Computed values

compound  symmetry  method  result
cubic AgPt5S8  No. 216  r2SCAN meta-GGA  density 8.56 g/cm³; cohesive energy 4.28 eV/atom; states at Fermi level 0.432 per eV per atom
Tl2CdGeTe4  I-42m  r2SCAN meta-GGA  energy of formation -0.35 eV/atom
trigonal Sc15MoC8  No. 156  r2SCAN meta-GGA  largest atomic moment 0.27 μB; magnetisation 0.05 T; size of the spin polarisation at Fermi level 34 %; lead of parallel spins over the best other order 8 meV per magnetic atom
tetragonal HgCd4S5 (312)  No. 82  HSE06, as a correction to r2SCAN+rVV10  ionisation energy by HSE06 at the most stable face 6.44 eV; electron affinity by HSE06 4.62 eV